monoclinic Al₅GaAs₆ (Pm) was studied in PBEsol, where its V/N equals 23 Å^3/atom.

Within PBE, AuTaN2 (R-3m) is found to have a formation energy per atom of -0.4 eV per atom.